DFT results

Mg4Ti4FeRu3Ni4 (space group No. 215) was studied in DFT-PBEsol, where its ΔHf equals -0.27 eV per atom.
Within SevenNet-0 (machine-learned potential), Mn3Pt12Cu (space group No. 123) is found to have a ΔHf of -0.27 eV per atom.
Within rVV10, C2P4O4Se3 (space group No. 15) is found to have a ΔHf of -0.56 eV per atom.
RhCu6 (space group R-3m) was studied in BEEF-vdW, where its ΔHf equals 0.03 eV per atom.
Within DFT-PBEsol, Li3GaH6 (space group C2/m) is found to have a ΔHf of -0.17 eV per atom.
Rh7Si (space group No. 225) was studied in N12, where its ΔHf equals -0.25 eV per atom.
Within r2SCAN+SOC, Mg3Pd4Al (space group No. 139) (remark: doubtful: it includes the strain energy of another functional's geometry) is found to have a ΔHf of -0.78 eV per atom.
In3GaAs3Bi (space group No. 123) was studied in DFT-HSE06 (remark: doubtful: it includes the strain energy of another functional's geometry), where its ΔHf equals 0.05 eV per atom.
Ti3NbMn4 (space group No. 69) was studied in PET-OMat-S (machine-learned potential), where its ΔHf equals -0.27 eV per atom.
Within DFT-PBEsol, Hf2FeN (space group R3m) is found to have a ΔHf of -0.88 eV per atom.
Pb4Si7C (space group No. 6) was studied in PET-OMAD-S (machine-learned potential), where its ΔHf equals 0.35 eV per atom.
TaSn2SSe5 (space group No. 156) was studied in SCAN (remark: doubtful: it includes the strain energy of another functional's geometry), where its ΔHf equals -0.48 eV per atom.
Within DFT (LDA), SnIn4Te7 (space group No. 164) (remark: doubtful: it includes the strain energy of another functional's geometry) is found to have a ΔHf of -0.23 eV per atom.
KLaHfTiO6 (space group F-43m) was studied in DFT-HSE06 (remark: doubtful: it includes the strain energy of another functional's geometry), where its ΔHf equals -3.20 eV per atom.
Within DFT-r2SCAN, ScWB2 (space group No. 38) is found to have a ΔHf of -0.57 eV per atom.
CdHgSSe (space group P3m1) was studied in RPA@r2SCAN (remark: doubtful: it includes the strain energy of another functional's geometry), where its ΔHf equals -0.48 eV per atom.